formula  space group  theory  result
C14H19NO3  P21  r²SCAN + spin-orbit coupling  spin splitting of the valence band 0.00 meV; spin splitting of the conduction band 0.00 meV
Bi2CdHfO6  R3  r²SCAN + spin-orbit coupling  spin splitting of the valence band 15 meV; spin splitting of the conduction band 360 meV; conduction band spin splitting parameter α_c 1.2 eV Å
monoclinic Li4Ge9O20  C2  r²SCAN + spin-orbit coupling  spin splitting of the valence band 0.00 meV; spin splitting of the conduction band 0.00 meV
LaSbO2Se  Cmcm  r²SCAN + spin-orbit coupling  spin splitting of the valence band 0.00 meV; coefficient α of the SOC-induced valence-band spin splitting 0.00 eV Å; spin splitting of the conduction band 0.00 meV; conduction band spin splitting parameter α_c 0.00 eV Å
cubic Cd4Al6O12Se  I-43m  r²SCAN + spin-orbit coupling  spin splitting of the valence band 0.00 meV; spin splitting of the conduction band 0.00 meV
monoclinic OsSbS  P2_1/c  r²SCAN + spin-orbit coupling  spin splitting of the valence band 0.00 meV; coefficient α of the SOC-induced valence-band spin splitting 0.00 eV Å; spin splitting of the conduction band 0.00 meV; conduction band spin splitting parameter α_c 0.00 eV Å
monoclinic Y(SeO3)F  P2_1/c  r²SCAN + spin-orbit coupling  spin splitting of the valence band 0.00 meV; coefficient α of the SOC-induced valence-band spin splitting 0.00 eV Å; spin splitting of the conduction band 0.00 meV; conduction band spin splitting parameter α_c 0.00 eV Å
rhombohedral MgHfF6  R-3  r²SCAN + spin-orbit coupling  spin splitting of the valence band 0.00 meV; coefficient α of the SOC-induced valence-band spin splitting 0.00 eV Å; spin splitting of the conduction band 0.00 meV; conduction band spin splitting parameter α_c 0.00 eV Å